{"compound": "double perovskite RuLa2LiO6", "system": "uniaxial ε_[100] = +2%, ε_⊥ = 0", "method": "PBEsol", "remark": "doubtful: the gap is so narrow that the bands may be inverted", "conduction-band effective mass [mₑ]": 1.36}
{"compound": "Rb3K2LiP2", "space_group": "R-3m", "method": "r2SCAN", "conduction-band effective mass [mₑ]": 0.21}